{"formula": "MgSnSTe", "sg": "R3m, rhombohedral", "case": "As at the S position, 1 out of 13", "xc": "DFT (LDA)", "a [Å]": 4.054, "unit-cell edge length c [Å]": 20.26, "average distance from the dopant site to its 3 nearest neighbors [Å]": 2.725, "change in average atomic volume [%]": 0.015}
{"formula": "hexagonal Na3Sb", "xc": "DFT-r2SCAN", "a [Å]": 5.319, "unit-cell edge length c [Å]": 9.477, "crystallographic density Dx [g cm⁻³]": 2.728, "average nearest-neighbor distance ⟨dNN⟩ [Å]": 3.111, "Na–neighbour distance averaged over the 9 closest atoms [Å]": 3.368, "observed": "a = 5.355, c = 9.496 Å (Na3As type), density 2.67 g/cm³ (hexagonal, calculated density)"}
{"formula": "Sn2PtS5Se", "sg": "P3m1", "xc": "rev-vdW-DF2", "a [Å]": 3.674, "unit-cell edge length c [Å]": 16.84}
{"formula": "A15 Mo3Al", "xc": "DFT-PBE", "a [Å]": 4.968, "observed": "a = 4.95 Å (A15)"}
{"formula": "K2PtCl6-type Rb2TiCl6", "case": "Sb at the Ti position, 1 out of 4", "xc": "DFT-PBE", "a [Å]": 10.30, "average distance from the dopant site to its 6 nearest neighbors [Å]": 2.537, "change in average atomic volume [%]": 1.909}
{"formula": "Sr2Pb2As3Cl3", "sg": "Cm, monoclinic", "xc": "DFT-PBE", "a [Å]": 15.78, "cell parameter along the b axis [Å]": 4.409, "unit-cell edge length c [Å]": 9.300, "crystallographic density Dx [g cm⁻³]": 5.212, "average nearest-neighbor distance ⟨dNN⟩ [Å]": 2.901, "angle β between the conventional lattice vectors a and c [°]": 114.9}
{"formula": "Ga3AlSb2As2", "sg": "P-4m2, tetragonal", "case": "Zn at the Al position, 1 out of 4", "xc": "DFT-PBEsol", "a [Å]": 4.161, "unit-cell edge length c [Å]": 11.88, "average distance from the dopant site to its 4 nearest neighbors [Å]": 2.577, "change in average atomic volume [%]": -0.562}
{"formula": "Ga2AlAsSb2", "sg": "Imm2, orthorhombic", "xc": "DFT-PBE", "a [Å]": 4.290, "cell parameter along the b axis [Å]": 4.300, "unit-cell edge length c [Å]": 18.11}
{"formula": "B2 LuIr", "case": "Sc at the Lu position, doped with 6.25% scandium", "xc": "DFT-r2SCAN", "a [Å]": 3.336, "average distance from the dopant site to its 8 nearest neighbors [Å]": 2.853, "change in average atomic volume [%]": -0.575}
{"formula": "MnSO4", "sg": "Cmcm", "case": "N substituting for O (3-fold site), 12.5% N", "xc": "DFT-PBEsol", "a [Å]": 5.275, "cell parameter along the b axis [Å]": 7.922, "unit-cell edge length c [Å]": 6.556, "mean distance between the dopant and the closest atom [Å]": 1.546, "change in average atomic volume [%]": -5.222}
{"formula": "WTi3Si2Ge2", "sg": "Pm, monoclinic", "case": "As at the Si position (next to 6 Si, 5 Ti and 1 W), 1 out of 8", "xc": "DFT-r2SCAN", "a [Å]": 4.952, "cell parameter along the b axis [Å]": 3.075, "unit-cell edge length c [Å]": 8.103, "average distance from the dopant site to its 12 nearest neighbors [Å]": 2.849, "change in average atomic volume [%]": 0.644}
{"formula": "stishovite (SiO2)", "sg": "P4_2/mnm, tetragonal", "xc": "DFT-PBEsol", "a [Å]": 4.197, "unit-cell edge length c [Å]": 2.679, "observed": "a = 4.204, c = 2.678 Å (stishovite)"}